Al2C3Ga2 (R-3m) by G0W0 with spin-orbit coupling -> theoretical bandgap 1.28 eV
Be2Se3Zn (P3m1) by a fit to the RPA's screening (on r2SCAN's bands) -> range-separation parameter μ 1.26 Å⁻¹